Simulation summary

With LDA+SOC, we obtain for HfSe2 (hafnium diselenide) [P6_3/mmc, #194] (remark: doubtful: it includes the strain energy of another functional's geometry) an energy relative to the 1T phase of 168.2 meV atom⁻¹.